DFT results

| Compound | Symmetry | System | Functional | Remark | Result |
|---|---|---|---|---|---|
| gaseous Ti(NEtMe)2 | - | name: bis(ethylmethylamido)titanium | r²SCAN-D4//ωB97X-D3(BJ) | the singlet is spin-contaminated, so the true gap is probably about twice this | singlet–triplet electronic energy gap (ES − ET) 0.32 eV |
| unimolecular decomposition of ZrCl₃(NC₄H₈)(g) to ZrCl₂(NC₄H₈)(g) and Cl(g) | - | ligand: pyrrolidino | PBE0-D3(BJ)//ωB97X-D3(BJ) | not checked against measurements | bond cleavage energy at 0 K 4.98 eV |
| monoclinic HfO₂ | #14 | hafnium–oxygen divacancy, charge -1, spin 1/2, on the O site with 3 Hf at a mean 2.08 Å, about C1 symmetry | r²SCAN on HSE06 geometries | this charge is never the stable one | summed spin population Σρ(Hf) -0.03 electrons; summed spin population Σρ(O) 1.02 electrons |
| amorphous-phase InGaZnO₄ | - | O atom (of a hydroxyl; neighbours Zn at 2.06 Å (which has 4 O), Zn at 2.07 Å (4 O), In at 2.24 Å (6 O); H at 0.969 Å; 0.97 Å from the defect) at interstitial H (charge -1; as a hydroxyl; nearest metals Zn at 2.6 Å, Zn at 2.7 Å, In at 2.7 Å, In at 2.9 Å and Zn at 3.4 Å) | HSE06 ΔSCF on r²SCAN geometries | a learned potential made the glass; it may ionize in a larger cell; metals trap two of the electrons, and in HSE06 such forms are almost never as stable as charge +1; without the cell's charged background, about 0.2 eV higher per unit of positive charge | O 1s core-level binding energy shift relative to the O average in the defect-free film 1.93 eV |
| amorphous SiO₂ film surface with an areal OH density of 4.1/nm² | - | reaction O-H* + MoCl5 → O-MoCl4* + HCl at a full inhibitor layer of (tert-butyl)(dimethylamino)dimethylsilane (bound by SiMe2(tBu)(NMe2) + H* → SiC6H15* + C2H7N; 2.1 per nm²), 1.45 nm² cell, gas at 10 Pa | transition-state theory on optB88-vdW//r²SCAN+rVV10 | not checked against measurements; one patch of a glass that a learned potential made; the slab has a lower form; with estimated vibrations | log10 of the net rate per site in s⁻¹ at 250 °C, ignoring competing reactions -6.9; log10 of the net rate per site in s⁻¹ at 400 °C, ignoring competing reactions -5.7; log10 of the net rate per site in s⁻¹ at 550 °C, ignoring competing reactions -4.8 |
| coherent rutile TiO₂/ZrO₂ multilayer with periodic (001) stacking | - | 3 and 1 cation planes in turn, stress-free, space group Imma, the ideal rutile cell's axes a ≤ b | LDA | the same calculation in r2SCAN+rVV10 missed its lab check; undoped rutile TiO2 comes out much too soft | a-axis soft-mode frequency 185 cm-1; wavenumber of the soft transverse optical phonon polarised along b 185 cm-1; soft-mode frequency along the c axis 75 cm-1; fraction of the a-axis ionic permittivity due to the soft mode 0.59; fractional soft-mode contribution to ε_ion along b 0.59; fraction of the c-axis ionic permittivity due to the soft mode 0.59 |
| Σ5 (210)[001] STGB self-diffusion in fcc Ag | - | - | PBEsol | the same calculation in r2SCAN missed its lab check; may depend on the cell's width | Em(V_Ag) along [12̄0] 0.44 eV; Ag self-interstitial migration energy along [12̄0] 0.51 eV |
| Mo | #229 | unsupported 0.22-nm-thick nanosheet with (110) faces, made, 1 atomic layer | RPBE on rescaled r²SCAN geometries | this method missed its lab check on elements' work functions; the relaxation wasn't fully converged | workfunction ϕ 4.91 eV |
| unsupported w-AlN(101̄0) film (P6_3mc, 8 cation layers) | - | bare | r²SCAN+rVV10 | not checked against measurements; the k-mesh can miss a band edge | depth of the bulk conduction band minimum below the mean vacuum level of the two faces 1.33 eV |
| tetragonal (P42/nmc) Hf0.5Zr0.5O2 with C on 6.25% of the cation sites | - | stress-free, one quasi-random Hf15Zr15C2O64 cell | HSE06 | not checked against measurements; the tetragonal cell is distorted, and is tetragonal only on average | computed band gap (counting any defect levels) 5.7 eV |
| CO₂* → CO* + O* on the Al-terminated Al₃Ta(110) surface | - | - | rev-vdW-DF2 | not checked against measurements | reaction energy with each species adsorbed separately -0.76 eV |
| gaseous Ir(CO)2⁺ | - | singlet, cation of: dicarbonyliridium | ωB97X-D3(BJ) | a ground state's spin is unsure; the ion may have a lower form | center–ligand internuclear distance R(Ir–C) 1.836 angstrom; C–Ir–C angle 88 deg |
| NH₂ neutral loss (ZnCl(NH₂)⁻ → ZnCl⁻, gas phase) | - | - | ωB97M-V//ωB97X-D3(BJ) | not checked against measurements | ΔE of dissociation at 0 K 1.76 eV |
| tetragonal Mo₅Si₃ | - | - | PBEsol | not checked against measurements | ρ₀λ product along a (constant mean free path approximation) 15.0 ×10⁻¹⁶ Ω m²; (ρ₀λ)_c, constant mean free path 16.6 ×10⁻¹⁶ Ω m²; direction-averaged ρ₀λ product (constant mean free path approximation) 15.5 ×10⁻¹⁶ Ω m² |
| bare (111)-oriented rhodium surface | - | surface Rh atom (bonded to 9 Rh, and to O of the adsorbate; 0.1 Å above the adsorbate-free surface's top heavy atom) beside reacted HCOOH (split into CHO2 (on Rh) and H (on Rh)), coverage 1.01 per nm² | r²SCAN+rVV10 | other products may be lower | minimum bond distance r_min(Rh–Rh) 2.65 angstrom; longest Rh-Rh bond distance 2.74 angstrom; rhodium–oxygen bond distance to the adsorbate 2.13 angstrom |
| wurtzite BeO | P63mc | As on O's site, with the pure elements as reservoirs | r²SCAN with HSE06 band edges | not converged with the cell's size; not checked against measurements | formation energy for EF in the middle of the band gap 12.81 eV; q minimizing the formation energy E_f(q) at EF = Eg/2 above the VBM 0.00 e |
| the reaction Al(CH3)2Cl* → Al(CH3)Cl* + CH3* on Al/Co-terminated CoAl(110) precovered with 1.9 (EtCp) per nm² | - | 1.6 nm² cell | r²SCAN+rVV10//rev-vdW-DF2 | the same calculation in rev-vdW-DF2 missed its lab check on clean surfaces' barriers; the slab's lower magnetic state isn't used | transition-state energy relative to the gas-phase reactant -1.54 eV |
| tetragonal PbTiO₃ | - | Cr-for-Pb substitution, with the pure elements as reservoirs | HSE06 | a hybrid suits this metal reservoir poorly; not checked against measurements | formation energy for EF in the middle of the band gap -1.18 eV; q minimizing the formation energy E_f(q) at EF = Eg/2 above the VBM 0.00 e; formation energy in the +3 charge state with the Fermi level at the valence band maximum -3.93 eV; formation energy in the +1 charge state with the Fermi level at the valence band maximum -2.41 eV; formation energy in the 0 charge state with the Fermi level at the valence band maximum -1.18 eV |
| BN | #216 | W interstitial migration, path: the lowest for long-range travel, charge +2 | PBEsol | not checked against measurements | migration barrier 1.95 eV |
| clean RuAl(110) slab | - | surface Ru atom (bonded to 6 Al and 4 Ru, and to Cl and Al of the adsorbate; 0.1 Å above the adsorbate-free surface's top heavy atom) beside intact adsorbed AlMe2Cl, coverage 1.00 per nm² | r²SCAN ΔSCF on r²SCAN+rVV10 geometries | its lab check passed, but had no case like this; at best metastable, as a reacted form is lower | ruthenium 3d5/2 core-electron binding energy shift (ΔCEBE) from the same level in the substrate 0.12 eV; Ru 3d5/2 core-level shift excluding final-state screening, relative to the same line of the substrate 0.19 eV; ΔBE_final(Ru 3d5/2) vs. substrate peak -0.07 eV |
| bare β-Ga₂O₃ (010) surface | - | surface Ga atom (bonded to 3 O, and to O of the adsorbate; 0.1 Å below the adsorbate-free surface's top heavy atom; Ga-O 1.76 to 1.87 Å, Ga-adsorbate O 1.92 Å) beside reacted acetic acid (split into C2H3O2 (on Ga) and H (on O)), coverage 0.73 per nm² | PBEsol ΔSCF on r²SCAN+rVV10 geometries | its lab check passed, but had no case like this; the surface is metastable, as it has a lower form; other products may be lower | gallium 2p3/2 core-electron binding energy shift (ΔCEBE) from the same level in the substrate -0.05 eV |
| rock-salt AlN co-doped with 4.17 at.% Be and 4.17 at.% Hf (cation basis) | - | stress-free, one quasi-random Al44Be2Hf2N48 cell | r²SCAN+rVV10 | this method missed its lab check | total energy relative to the wurtzite structure 298.8 meV per formula unit |
| CH₃CH(CH₃)CH₃(ads) → CH₃C(CH₃)CH₃(ads) + H(ads) on the Ru(101̄5) surface | - | - | harmonic transition-state theory on rev-vdW-DF2 | this method missed its lab check on barriers | log10(kf/s⁻¹) at 200 °C 9.6; log10(kf/s⁻¹) at 300 °C 10.1; log10(kf/s⁻¹) at 400 °C 10.5; common logarithm of the rate constant of the back reaction in s⁻¹ per site, at 300 °C and unit coverages 6.8; log10 of the reactive sticking probability at 300 °C -0.1 |
| InGaZnO4 (R3m) with Ge on 6.25% of the Ga sites (7.7×10²⁰ cm⁻³) | - | crystal with Ga and Zn in separate layers, periodic array of neutral dopants, at the undoped r2SCAN lattice, no spin-orbit coupling | r2SCAN | the same calculation in HSE06 missed its lab check | computed energy gap change of the dopant-free host with an equal number of excess electrons in a homogeneous neutralizing background -0.001 eV; optical band gap widening (undoped host, same electron concentration, jellium background) 1.007 eV; optical effective mass m*_opt of the dopant-free host with as many extra electrons and a uniform neutralizing background 0.390 m_e; bare free-carrier plasmon energy of the impurity-free host with the same number of added electrons in jellium 1.65 eV |
| polar orthorhombic (Pca21) HfO2 with Si on 6.25% of the cation sites | - | clamped to the polar phase's (001) plane at +1% biaxial strain, in its own lowest orientation, one quasi-random Hf30Si2O64 cell | r²SCAN+rVV10 | - | V/N_cation 33.27 Å3; mean biaxial stress (tension positive) 2.1 GPa |
| SiBr₄ on the bare CoSi₂(111) surface, terminated by a complete Si-Co-Si trilayer | - | coverage 0.91 per nm², reacted: split into SiBr2 (on Co and Si) and 2 × Br (on Co and Si), 2 Br-Si bonds opened | vdW-DF2 | not checked against measurements; other products may be lower | reactive adsorption energy from the gas (negative if exothermic) -0.78 eV |
| CH₃CH₂CH₂CH₂ on the Sc/Si-terminated ScSi(010) surface (c < a < b setting) | - | - | rev-vdW-DF2 | - | closest C(ads)–Sc(surf) contact 2.34 angstrom; closest H(ads)–Sc(surf) contact 2.25 angstrom; maximum C-C bond length within the adsorbate 1.53 angstrom |
| reaction cyclo[CH2CH2CHCHCH]* → CpH* + H* on Si-terminated HfSi(210) (axes b < c < a) | - | - | rev-vdW-DF2 | not checked against measurements | reaction energy with each species adsorbed separately 0.02 eV |
| BEt3 adsorbed on bare Cu(111) | - | coverage 1.14 per nm², intact | rev-vdW-DF2 | the same calculation in r2SCAN+rVV10 missed its lab check | adsorbate binding energy Eb (more negative = stronger binding) -0.67 eV |
| isolated system of one neutral sodium atom and one neutral cadmium atom | - | lowest electronic state found, relative to the separate atoms | scalar-relativistic r²SCAN | not checked against measurements | energy relative to the separated atoms at R = 1.8 Å 4.447 eV; energy relative to the separated atoms at R = 2 Å 2.311 eV; energy relative to the separated atoms at R = 2.2 Å 1.149 eV; energy relative to the separated atoms at R = 2.4 Å 0.498 eV; energy relative to the separated atoms at R = 2.6 Å 0.136 eV; energy relative to the separated atoms at R = 2.8 Å -0.058 eV |
| Al₂O₃ film on the Ga-terminated GaAs(001) substrate | - | O atom (bonded to 3 Al at 1.73 to 1.87 Å; 6.2 Å into the amorphous Al2O3 from the interface) in a stack | HSE06 | one small model of the interface | q_IAO(O) in the ground state -0.89 e |
| SiH₂F(ads) → SiH₂(ads) + F(ads) on the W(110) surface | - | - | harmonic transition-state theory on optB88-vdW//rev-vdW-DF2 | the same calculation in rev-vdW-DF2 missed its lab check on barriers | log10(kf/s⁻¹) at 200 °C 5.7; log10(kf/s⁻¹) at 300 °C 7.0; log10(kf/s⁻¹) at 400 °C 7.9; common logarithm of the rate constant of the back reaction in s⁻¹ per site, at 300 °C and unit coverages 8.1 |